Calculated properties

Task: estimate the r²SCAN+rVV10 result for C10H6F3N (space group P212121).
Answer: mean Bader basin volume (C) 9.6 Å³, mean Bader basin volume (H) 6.2 Å³, mean Bader basin volume (N) 16.7 Å³ and mean Bader basin volume (F) 15.0 Å³